DFT results

rev-vdW-DF2 predicts that the band of the Si-H stretch of SiH bonded to three Si (4 modes per cell) at the reacting site before the step Si-H* + SiCl4 → Si-SiCl3* + HCl on H-terminated Si(100)-(2×1) (one H per dimer atom) (1.2 nm² cell) has a bond length averaged over the stretching bonds of 1.505 Å. rev-vdW-DF2 gives the band of the symmetric C-H stretch of CH3 bonded to N (2 modes per cell) at the reacting site after the step O-H* + Mo(NtBu)2(NMe2)2 → O-Mo(NtBu)2(NMe2)* + HNMe2 on Q³ α-cristobalite SiO2(101) surface (4.9 SiOH nm⁻²) (1.6 nm² cell) (remark: the product may have lower forms) a bond length averaged over the stretching bonds of 1.108 Å.